First-principles data

DFT-r2SCAN run on hcp Fe in P63/mmc (remark: doubtful) finished: elastic stiffness c13 = 164.9 GPa, elastic stiffness c33 = 658.0 GPa, elastic stiffness c44 = 181.7 GPa, ν_VRH = 0.244, longitudinal wave velocity of the polycrystalline aggregate = 7.880 km s⁻¹, transverse sound velocity vt of the polycrystalline aggregate = 4.585 km s⁻¹; vs expt.: Fe (Im-3m): transverse speed of sound = 3.25 km/s (298 K, isotropic average from elastic moduli); Fe (bcc, Im-3m): longitudinal speed of sound = 5912 m/s (polycrystal); Fe (α): Poisson's ratio = 0.29 (298 K, isotropic solid)
DFT-PBE run on fluorite O2Si finished: formation energy = -1.5 eV per atom; vs expt.: O2Si (α): formation enthalpy = -910.7 kJ/mol (single crystal, 298.15 K, calorimetry)
DFT-PBEsol run on Ca2O6TiV in P4/mmm, under 1.5 GPa finished: calculated energy gap = 0.0 eV
DFT-r2SCAN run on O2SnZn in P-6m2 finished: mean atomic volume = 15 Å³/atom
PET-OMat-S (machine-learned potential) run on AlInN3Sc in I4mm, +0.5% biaxial strain parallel to (001) finished: strain energy = 0.486 meV atom⁻¹, average in-plane normal stress (+ tensile, − compressive) = 1.377 GPa
DFT-PBEsol run on SnSi3O8 in P3 (remark: without LO-TO splitting) finished: highest phonon wavenumber at q = 0 (without LO–TO splitting) = 1208 cm-1
PET-OMat-S (machine-learned potential) run on Ge2SiSn in C2/m, +2% biaxial strain parallel to (001) finished: strain energy = 6.781 meV atom⁻¹, average in-plane normal stress (+ tensile, − compressive) = 2.063 GPa
DFT-PBE run on O3W in Pm-3m, ε_biax = +2% in the (001) plane, all other strains zero finished: nearest-neighbor distance averaged over all atoms = 1.936 Å, minimum first-shell distance around W = 1.917 Å, longest W bond length in the first coordination shell = 1.955 Å